Simulation summary

formula	space group	method	result	measured
HfTi5O6	P-6	r2SCAN+U	crystal density 6.52 g/cm^3; energy above the convex hull of competing phases 81 meV/atom; DOS at EF 0.07 per eV per atom	-
Mg2InSbSe2	Imm2	r²SCAN	crystal density 4.14 g/cm^3; energy above the convex hull of competing phases 139 meV/atom; atomisation energy per atom 3.16 eV/atom	-
Sr3SnS	Pnma	r²SCAN	crystal density 3.86 g/cm^3; energy above the convex hull of competing phases 49 meV/atom; atomisation energy per atom 3.71 eV/atom	-
Ni3CuZn4	I4/mmm	r²SCAN	crystal density 8.84 g/cm^3; energy above the convex hull of competing phases 5 meV/atom; atomisation energy per atom 3.18 eV/atom; DOS at EF 0.32 per eV per atom	-
V3WN4	P-6m2	r²SCAN	crystal density 9.12 g/cm^3; energy above the convex hull of competing phases 16 meV/atom; atomisation energy per atom 6.26 eV/atom; DOS at EF 0.31 per eV per atom	-
WO3	P21/c	r²SCAN	crystal density 7.25 g/cm^3; energy above the convex hull of competing phases -49 meV/atom; atomisation energy per atom 6.44 eV/atom	WO3 (triclinic, P-1): density = 7.16 g/cm³, cohesive energy = 6.3084 eV per atom (0 K)
Na3BaTa4O12	Im-3	r²SCAN	crystal density 7.54 g/cm^3; energy above the convex hull of competing phases 7 meV/atom; atomisation energy per atom 6.52 eV/atom; DOS at EF 0.15 per eV per atom	-
GaTiTaO6	P42nm	r²SCAN	crystal density 6.80 g/cm^3; energy above the convex hull of competing phases 23 meV/atom; atomisation energy per atom 6.46 eV/atom	-